Simulation summary

| compound | symmetry | system | functional | result |
|---|---|---|---|---|
| ScIrZn4 | F-43m | 193Ir Mössbauer spectrum | r2SCAN meta-GGA | chemical isomer shift of Ir relative to iridium metal -1.24 mm/s; ΔE_Q(Ir) 0.00 mm/s |
| IrAu₂Zn₈ | Immm | 193Ir Mössbauer effect | r2SCAN meta-GGA | chemical isomer shift of Ir relative to iridium metal -0.61 mm/s |
| ZrTaCo2Ir2Zn2 | P-4m2 | 193Ir Mössbauer spectrum | r2SCAN meta-GGA | chemical isomer shift of Ir relative to iridium metal 1.08 mm/s |
| Sr₆AlIr₂O₁₂ | C2/m | 193Ir Mössbauer effect | r2SCAN meta-GGA | chemical isomer shift of Ir relative to iridium metal -0.61 mm/s |
| RhIr₂Ga₃ | P4/mmm | 193Ir Mössbauer effect | r2SCAN meta-GGA | chemical isomer shift of Ir relative to iridium metal -1.29 mm/s |
| Co₂Ni₅Ir₂ | P1̄ | 193Ir Mössbauer effect | r2SCAN meta-GGA | chemical isomer shift of Ir relative to iridium metal 0.89 mm/s |
| Y₆IrIn₂ | Amm2 | 193Ir Mössbauer effect | r2SCAN meta-GGA | chemical isomer shift of Ir relative to iridium metal 2.35 mm/s |
| Y6Rh5Ir | Cmmm | 193Ir Mössbauer spectrum | r2SCAN meta-GGA | chemical isomer shift of Ir relative to iridium metal 1.81 mm/s |